Simulation summary

Within harmonic transition-state theory on optB88-vdW//rev-vdW-DF2, the dissociation of surface-bound SiCl3N(C(CH3)(NCH3))(CH3) into surface-bound SiCl2N(C(CH3)(NCH3))(CH3) and Cl on Ni/Si-terminated NiSi(010) (axes b < a < c) (remark: the same calculation in rev-vdW-DF2 missed its lab check on barriers; the saddle is mainly another motion than the bond's breaking) is found to have a log10 of the reverse rate constant in s⁻¹ at 300 °C, per site at unit coverages of -2.4 and a common logarithm of the reaction probability per molecule striking the surface from the gas at 300 °C of 0.0.